La₂Ba₂O₂S₃ [C2/m] by DFT-LDA => orientationally averaged effective hole mass (harmonic average) 1.760 m_e
NbNiGe [P4/nmm] by r²SCAN => E_form -0.48 eV per atom
SnCuAg [I4mm] by PET-OMAD-S (machine-learned potential) => E_form 0.07 eV per atom
LiSc2NbO6 [R3], +4.5% biaxial strain in the (0001) plane, other dimensions held by r²SCAN => theoretical lowest direct band-gap energy E_dir 4.141 eV
Sn₃AlLu₂O₆ [C2/m] by HSE => electronic DOS in a window of about ±0.4 eV centered on the Fermi energy 0.107 states/eV per atom
Ta2Nb4MoW5 [Cm] by GGA-PBEsol => average volume per atom 16.4 A^3/atom
HfCs₂F₆ [P-3m1] by r²SCAN => lowest Γ-point phonon frequency excluding acoustic modes (imaginary reported as negative) 58.46 cm^-1, lattice thermal conductivity (κxx + κyy + κzz)/3 at room temperature 0.850 W/(m·K), in-plane (⊥ c) lattice thermal conductivity at room temperature 0.867 W/(m·K), c-axis lattice thermal conductivity at room temperature 0.815 W/(m·K), average lattice thermal conductivity of the isotopically pure crystal at room temperature 0.850 W/(m·K)
tetragonal BaO2 [I4/mmm], -2% uniaxial strain along [100] by r²SCAN => energy relative to the unstrained structure 2.290 meV/atom, applied uniaxial stress (σ > 0 for tension) -2.034 GPa
Pt₃SnS₈ [P-3m1] by rVV10 (remark: doubtful: the gap is so narrow that the bands may be inverted) => electron band mass 0.65 m_e
CeTeCl [P4/nmm] by PBEsol+U => magnetic moment 0.33 Bohr magnetons per atom
AlGaTe₃ [R3c] by GGA-PBEsol => G_VRH 17.46 GPa, Young's modulus E in the Hill approximation 47.48 GPa, second-order elastic constant C11 87.04 GPa, second-order elastic constant C12 49.73 GPa, second-order elastic constant C13 35.62 GPa, second-order elastic constant C33 92.95 GPa
Sn₂Ca₃O₇ [Cmmm] by r²SCAN+rVV10 => average volume per atom 13.3 A^3/atom